Formula & System & Method & Remark & Result \\
\hline
α-cristobalite SiO2(101) with 4.9 single silanols per nm² & reaction O-H* + SiH2Me2 → O-SiHMe2* + H2 (first ligand exchange), 1.63 nm² cell & transition-state theory on r²SCAN+rVV10 & this method missed its lab check on barriers & log10 k for the surface reaction of the adsorbed reactant (k in s⁻¹, 300 °C) -1.2; log10 k for the surface reaction of the adsorbed reactant (k in s⁻¹, 400 °C) 0.7 \\
H-terminated Si(110) except at the reaction site & reaction SiHCl3(g) → SiCl3* + H* (dissociative adsorption) at two top atoms that face each other across a trough (bare Si and bare Si), 1.25 nm² cell & transition-state theory on HSE06-D3(BJ)//r²SCAN+rVV10 & r2SCAN+rVV10 missed its lab check on barriers & log10 k (s⁻¹) for barrier crossing from the adsorbed state, 800 °C 11.7; log10 k (s⁻¹) for barrier crossing from the adsorbed state, 1000 °C 11.8 \\